| Compound | Symmetry | Case | Method | Remark | Result | lab value |
|---|---|---|---|---|---|---|
| Ag2HgSnSTe3 | Cm | under biaxial strain of -0.8% in the (010) plane | HSE | - | calculated band gap Eg 0.4 eV | - |
| BaLuP2O8 | P-3m1 | at 2 GPa | r²SCAN | - | ΔV/V -2.791 % | - |
| Y3TiCo8 | R3m | - | r²SCAN | doubtful | average volume per atom 15 A^3/atom | - |
| Al6Se5S | P3m1 | under biaxial strain of +1.5% in the (0001) plane | HSE06+D3 | - | lattice parameter a 3.759 Å; c 24.72 Å; density 3.232 g/cm3; nearest-neighbor distance averaged over all atoms 2.433 Å; shortest Se–X distance (X in the first shell) 2.447 Å; d_max from Se to its first coordination shell 2.447 Å | - |
| MnAl | P4/mmm | - | PBEsol+DMFT | - | largest screened d-shell local moment in the paramagnetic phase 2.254 μB; max. instantaneous d moment 2.752 μB | - |
| Cd2SnO4 (dicadmium stannate) | C2/m | - | OFR2 | - | average electron effective mass 0.20 m₀ | Cd2SnO4 (phase not stated): electron mass = 0.11 m_e (film, 4.7e+19 carriers per cm³, degenerate n-type, varies with carrier density) |
| Pd2AuBi4 | R-3m | pressure: 3 GPa | r²SCAN | - | calculated band gap Eg 0.0 eV | - |
| BaPbSc4O8 | Pm | - | GGA-PBEsol | - | E_f -3.0 eV atom⁻¹ | - |
| Au6In5 | C2/m | -3% uniaxial strain along [100] | TM | doubtful: it relaxed to a cell whose proportions differ from the given one's by over 8% | average volume per atom 20 A^3/atom | - |
| TiMoTaO6 | P-31c | under uniaxial strain of +1.5% in the [11-20] direction | SevenNet-0 (machine-learned potential) | - | strain energy 1.461 meV/atom; uniaxial stress (tension positive) 2.673 GPa | - |
| TeOBr4 | I4/m | in the WOBr4 lattice | HSE | - | calculated smallest valence-to-conduction band gap at the same k-point 1.030 eV | - |
| Pt2Ni3Pb4 | P3m1 | pressure: 6 GPa | HSEsol | - | calculated band gap Eg 0.0 eV | - |
| SrTlO6Br | P312 | on the lattice of SrTlO6I | MACE-MPA-0 (machine-learned potential) | - | C44 21.61 GPa; VRH Poisson's ratio 0.308; longitudinal acoustic velocity (polycrystalline average) 4.241 km/s; transverse elastic wave velocity in the polycrystal 2.233 km/s; θD from the mean sound velocity 294.0 K | - |
| Ti5Cu3Ru2 | P3m1 | - | HSE | doubtful: it includes the strain energy of another functional's geometry | E_f 0.1 eV atom⁻¹ | - |
| La2Te2HF | P-6m2 | - | HSE | - | C33 115.6 GPa; C44 46.48 GPa; VRH Poisson's ratio 0.240; longitudinal acoustic velocity (polycrystalline average) 4.386 km/s; transverse elastic wave velocity in the polycrystal 2.566 km/s; θD from the mean sound velocity 296.0 K | - |
| PdGe (palladium monogermanide) | Cmcm | - | GGA-PBEsol | - | N(E) within ~0.2 eV of EF 0.504 states/eV per atom; arithmetic mean of the Voigt and Reuss shear moduli 29.59 GPa; aggregate Young's modulus Y (VRH) 83.07 GPa; C11 156.0 GPa; C12 137.1 GPa; C13 123.2 GPa | - |
| Na2MnTeO6 | R3 | spins alternating (10-10) planes | TM | - | net magnetic moment μ 0.0 Bohr magnetons per atom | - |
| ordered K0.5Na0.5SrCl3 | R3 | under biaxial strain of -1.6% in the (10-10) plane | GGA-PBEsol | - | average electron effective mass 0.43 m₀ | - |
| ZnS (zinc(II) sulfide) | P63mc | - | GGA-PBEsol | - | average electron effective mass 0.17 m₀ | ZnS (phase not stated): electron mass = 0.27 m_e (300 K, zincblende and wurtzite not distinguished) |
| PtNi7 | P-6m2 | - | optB88-vdW | - | net magnetic moment μ 0.6 Bohr magnetons per atom | - |
| B2 PdIn | - | - | WC | - | N(E) within ~0.2 eV of EF 0.367 states/eV per atom; ⟨vF⟩ 9.581 10⁵ m/s | - |
| AlB2 (aluminium diboride) | P6/mmm | under uniaxial strain of +3% in the [11-20] direction | HSE12s | - | N(E) within ~0.2 eV of EF 0.108 states/eV per atom; strain energy 13.33 meV/atom; uniaxial stress (tension positive) 16.70 GPa | - |
| CO2 (carbon dioxide) | P42/mnm | starting from the P41212 structure | r2SCAN+D4 | - | total energy with respect to the Pa-3 structure 8.78 meV/atom | - |
| Pb2SiS4 (lead thiosilicate) | P21/m | - | HSE | - | average electron effective mass 0.38 m₀ | - |